Simulation summary

CdZn2HgS3Se in P1 by HSE06 hybrid DFT (remark: doubtful: it includes the strain energy of another functional's geometry) => formation energy -0.7 eV per atom
YCu2As2 in P-3m1 by r2SCAN+SOC (remark: doubtful: it includes the strain energy of another functional's geometry) => formation energy -0.7 eV per atom